Q: What does PET-MAD-S 1.6 (machine-learned potential) give for Ti₂TaCu₆ (P6/mmm)?
A: The K0 is 138 GPa.